Simulation summary

ordered Sc₀.₂₅Ga₀.₂₅Al₀.₅N (No. 10) by HSE => computed band gap 2.9 eV
AlTi₂W (No. 123) by LDA (VWN) => density of states within about 0.4 eV of the Fermi level 0.687 states/eV per atom
NbVW (No. 74) by GGA-PBEsol (remark: without LO-TO splitting) => highest zone-center phonon frequency 397 cm⁻¹
AuCuK₂O₄ (No. 38) by PBEsol+U => computed band gap 0.6 eV